{"formula": "Zr0.938Nb0.062O2", "sg": "P21/c", "case": "random alloy", "xc": "HSE06", "calculated band gap [eV]": 1.81}
{"formula": "Mg0.629Cd0.371Se", "sg": "F-43m, no. 216", "case": "random solid solution", "xc": "HSE06", "calculated band gap [eV]": 2.74}
{"formula": "In2Si1.8Ge0.2O7", "sg": "C2/m, no. 12", "case": "random solid solution", "xc": "HSE06", "calculated band gap [eV]": 4.62}
{"formula": "Sb0.533Al3.467C3", "sg": "R-3m, no. 166", "case": "random solid solution", "xc": "HSE06", "remark": "The cell didn't keep the structure that is given, since its atoms moved up to 1.2 Å from their sites, so its values are those of a distorted form", "calculated band gap [eV]": 1.05}
{"formula": "Y0.25Gd0.75NbO4", "sg": "C2/c, no. 15", "case": "random solid solution", "xc": "HSE06", "calculated band gap [eV]": 5.24}
{"formula": "Gd1.75Lu0.25O3", "sg": "Ia-3, no. 206", "case": "random solid solution", "xc": "HSE06", "calculated band gap [eV]": 5.15}
{"formula": "Sc2S0.35Se2.65", "sg": "Fddd, no. 70", "case": "random solid solution", "xc": "HSE06", "calculated band gap [eV]": 1.50}
{"formula": "SrMg2As2", "sg": "P-3m1", "xc": "r²SCAN+rVV10", "calculated band gap [eV]": 1.70}
{"formula": "Hf0.25Zr0.75SiO4", "sg": "I41/amd", "case": "random alloy", "xc": "HSE06", "calculated band gap [eV]": 6.56}
{"formula": "HfSe2.667S0.333", "sg": "P21/m", "case": "random alloy", "xc": "HSE06", "calculated band gap [eV]": 1.06}
{"formula": "Bi0.875Y0.125VO4", "sg": "I41/amd, no. 141", "case": "random solid solution", "xc": "HSE06", "calculated band gap [eV]": 3.89}
{"formula": "Dy2S2IBr", "sg": "Pmm2", "xc": "r²SCAN+rVV10", "remark": "4f levels left out", "calculated band gap [eV]": 2.98}